DFT results

formula  theory  largest lasting moment of a d shell in the paramagnet [μB]  largest instantaneous moment of a d shell [μB]
cubic strontium ferrate(IV)  PBEsol+DMFT  3.703  3.870